compound & space group & case & functional & computed smallest direct gap [eV] & experiment \\
\hline
wurtzite ZnS & P63mc & +2% biaxial strain in the (0001) plane & PBE0@PBE & 3.975 & unstrained ZnS (2H, P63mc): band gap = 3.91 eV (2 K, gap at Gamma) \\